Computed values

## Ti₂CrRh₂CoAl₂ in P-4m2, #115, substitutional platinum on the rhodium site (Pt_Rh) (site 1 of 2), substitution level 1/8
DFT-PBEsol results
remark: doubtful
substitution energy: -0.2 eV

## As2Se3 in C2/m, Ru substituting for As (6-fold site), 1 in 12
DFT (LDA) results
remark: doubtful: it includes the strain energy of another functional's geometry
substitution energy: -0.1 eV

## Cr in Pm-3n, Y substituting for Cr (12-fold site), 1 in 32
DFT (LDA) results
remark: doubtful: it includes the strain energy of another functional's geometry
substitution energy: 4.3 eV

## PbO₂ (lead dioxide) in Pnma, #62, substitutional gold on the lead site (Au_Pb), substitution level 1/8
hybrid DFT (HSE06) results
remark: doubtful: it includes the strain energy of another functional's geometry
substitution energy: 4.1 eV

## AgGaTe2 in I-42d, W substituting for Ag, 1 in 8
DFT (r2SCAN) results
substitution energy: 4.2 eV

## powellite (calcium molybdate), substitutional vanadium on the molybdenum site, substitution level 1/8
DFT (r2SCAN) results
substitution energy: 1.4 eV

## TaNbN in P-3m1, Zr substituting for Nb, 1 in 8
DFT (LDA) results
remark: doubtful: it includes the strain energy of another functional's geometry
substitution energy: -0.7 eV

## TiCu₂Al in P6₃/mmc, #194, substitutional platinum on the copper site (Pt_Cu), substitution level 1/16
hybrid DFT (HSE06) results
substitution energy: -2.0 eV